C_i at the Σ5 (210)[001] STGB in fcc Cu, GB doped with 1 C per 0.14 nm², tension along z (GB normal) at 0 K, ε_xx = ε_yy = 0, 30-site bicrystal, min. width 3.6 Å, inter-GB distance 12 Å, ε_zz referred to the undoped bicrystal length, σ_zz > 0 for tension by RPBE => axial stress at an applied strain of 0% -1.5 GPa, axial stress at an applied strain of 3% 3.6 GPa, axial stress at an applied strain of 6% 7.6 GPa, axial stress at an applied strain of 9% 10.6 GPa, axial stress at an applied strain of 12% 12.8 GPa, axial stress at an applied strain of 12.75% 13.3 GPa